First-principles data

With LAK on r2SCAN geometries, we obtain for an O atom (bonded to 1 In and 2 Ga; 3.90 Å from the defect) at interstitial H (charge +1; as a hydroxyl; nearest metals Ga at 2.5 Å, Zn at 2.5 Å, Ga at 2.7 Å, Ga at 3.4 Å and In at 3.4 Å) in melt-quenched amorphous InGaZnO$_4$ (quench rate 270 K/ps) (remark: such values missed their lab check; a learned potential made the glass; the sign means little, as η is near 1) a C_Q (e²qQ/h) of ¹⁷O of 4.32 MHz.